Computed values

Crystal, Symmetry, Functional, Distance to the next valence band [eV]
F7Lu2Tl, No. 65, DFT (r2SCAN), 0.16
ordered Sr0.25Ca0.75S, No. 123, DFT (r2SCAN), 0.00
AgSScSe, No. 160, DFT (r2SCAN), 0.00
AuNa3O6Zn2, No. 12, DFT (r2SCAN), 0.00
RbTl2ScBr6, R-3, r2SCAN+rVV10, 0.17
AgBaSb, No. 187, r2SCAN+rVV10, 0.00
O7Ti2Tl2, No. 12, DFT (r2SCAN), 0.17
AlCdInSe3Te, No. 1, r2SCAN+rVV10, 0.19
AgK3P2Rb2, No. 194, r2SCAN+rVV10, 0.00
LiO8Ta3, No. 14, DFT (r2SCAN), 0.00
Br4ClH3K8, No. 166, r2SCAN+rVV10, 0.00
Ag3Br4Na, No. 121, r2SCAN+rVV10, 0.00
BH6Rb3, No. 36, DFT (r2SCAN), 0.01
sodium hexachlorohafnate, No. 148, r2SCAN+rVV10, 0.15
C15H7NO3S, No. 2, r2SCAN+rVV10, 0.07
ordered Na1.5Li0.5PbO3, No. 12, DFT (r2SCAN), 0.00
As2Hf2IrRh, No. 6, DFT (r2SCAN), 0.00
silicon carbide, No. 136, DFT (r2SCAN), 0.00
Sr2YInTe5, Cmc21, r2SCAN+rVV10, 0.00
RbBaAlF6, P-31c, DFT (r2SCAN), 0.00
SrAg2P4O12, P4/nbm, DFT (r2SCAN), 0.06
Ga2SeTe3Zn, No. 1, r2SCAN+rVV10, 0.02
selenium monosulfide, No. 19, r2SCAN+rVV10, 0.00
KBiCdCl6, P-31c, r2SCAN+rVV10, 0.00
LiO7P2Rh, No. 4, DFT (r2SCAN), 0.00
tychite (C4Mg2Na6O16S), -, DFT (r2SCAN), 0.00
YCuSnTe3, P21/m, r2SCAN+rVV10, 0.03
BH12LiN4, No. 29, r2SCAN+rVV10, 0.00
CaHgPbSr, No. 216, DFT (r2SCAN), 0.59
CuSe3SmSr, No. 63, r2SCAN+rVV10, 0.00
NaP2, No. 12, DFT (r2SCAN), 1.45
Ca3N4U, No. 13, DFT (r2SCAN), 0.00